Computed values

When ordered Zr0.5Ti2.5N2 (C2/m, #12) is calculated with DFT (r2SCAN), the V_zz(Zr) is -5.28 ×10²¹ V/m², the zirconium electric field gradient (EFG) asymmetry parameter is 0.41, the Zr quadrupolar coupling constant C_Q (absolute value) is 22.5 MHz and the highest nuclear quadrupole resonance frequency of zirconium is 6.54 MHz.
We ran r2SCAN+rVV10 on ordered CsMg0.5Zn0.5As (Ibam, #72) and found that its V_zz(Cs) is 1.70 ×10²¹ V/m², its cesium electric field gradient (EFG) asymmetry parameter is 0.95, its Cs quadrupolar coupling constant C_Q (absolute value) is 0.141 MHz, its highest nuclear quadrupole resonance frequency of cesium is 0.027 MHz, its V_zz(Mg) is 0.67 ×10²¹ V/m² and its magnesium electric field gradient (EFG) asymmetry parameter is 0.62.
We ran DFT (r2SCAN) on Y6AgAl3 (P21/m) and found that its magnetic moment is 0.06 μB per atom.
When ZrIn (P4/mmm, #123) is calculated with DFT (r2SCAN), the V/N is 21.9 Å^3/atom.
We ran DFT (r2SCAN) on LiAlSi2O6·H2O (P1) and found that its stiffness matrix element C44 is 37.4 GPa, its stiffness matrix element C55 is 46.6 GPa, its stiffness matrix element C66 is 25.7 GPa, its stiffness matrix element C14 is -4.7 GPa, its stiffness matrix element C15 is -0.1 GPa and its stiffness matrix element C16 is -1.9 GPa.
We ran r2SCAN+U+rVV10 on CsTl2MnBr6 (P21/c, #14) and found that its theoretical E_gap is 0.29 eV.
We ran r2SCAN+rVV10 on La4PtPSe2 (P2/m, #10) and found that its V_zz(P) is 0.93 ×10²¹ V/m² and its phosphorus electric field gradient (EFG) asymmetry parameter is 0.42.
We ran DFT (r2SCAN) on La4PdAl12 (Im-3m) and found that its Bader partial charge averaged over La sites is 1.06 e, its Bader partial charge averaged over Pd sites is -2.31 e and its Bader partial charge averaged over Al sites is -0.16 e.